RuLiCsCl6 (P312, #149) was studied in r2SCAN+rVV10, where its saturation magnetic polarisation Js equals 0.088 T.
InKSi2O6 (C2/c, #15) was studied in r2SCAN shifted to the HSE06 gap, where its refractive index at 29° from [001] at a wavelength of 589 nm equals 1.68, its nb(589 nm) equals 1.69 and its refractive index n at 43° from [100] (λ = 589 nm) equals 1.70.
Within r²SCAN, Ni8Si (I4/mmm, #139) is found to have an average volume per atom of 10.5 Å3/atom.
Ga5ZnAg6 (C2/m, #12) was studied in r²SCAN, where its single-crystal elastic constant C46 equals 0.5 GPa.
Within r2SCAN+rVV10, Cs2Si2Se5 (C2/c, #15) is found to have a me* along a of 0.64 mₑ, an electron effective mass along b of 0.67 mₑ and an electron effective mass perpendicular to the ab plane of 1.4 mₑ.
Within r²SCAN, Co2GaAl (P4/mmm) is found to have an unscreened plasma energy of the conduction electrons of 4.39 eV, a minimum unscreened ħω_p over polarizations of 3.19 eV, a fraction of incident sunlight absorbed by an opaque specimen of 48 %, a T_lum (film thickness 10 nm) of 31 % and an interband ε2 averaged over 800–2500 nm of 22.
Within r2SCAN+U, VOF2 (P1, #1) is found to have a dNN(V–O) of 1.61 Å and a dNN(V–F) of 1.92 Å.
Within r²SCAN, GaPt12Hf3 (P4/mmm, #123) is found to have an occupation n_5d per Hf atom of 2.9, a Hf 5d-band center vs. EF (occupied states) of -4.05 eV, an occupation n_5d per Pt atom of 9.0, a Pt 5d-band center vs. EF (occupied states) of -3.71 eV, an occupation n_4s per Ga atom of 1.3 and a Ga 4s-band center vs. EF (occupied states) of -6.91 eV.
Within HSE, KLi2ReBr8 (P-1) is found to have a theoretical smallest direct gap of 0.78 eV.
Within r²SCAN, Ga4Pt3Ca (P4/mmm, #123) is found to have a modulus of rigidity of 19.4 GPa, a Young's modulus (Y) of 55.3 GPa, a Poisson's ratio of 0.42, a ρ of 10.2 g cm⁻³, an inverse volume compressibility of 114 GPa and a universal elastic anisotropy (AU) of 0.29.
Within r²SCAN, Cu2AsTeSe2 (Cmc21, #36) is found to have a N(EF) including spin-orbit coupling of 0.52 per eV per atom.
Sr4Te2SeS (P2/m) was studied in r2SCAN+rVV10, where its occupation n_3p per S atom equals 5.4 and its centre of gravity of the occupied S 3p states with respect to the top of the valence band equals -1.94 eV.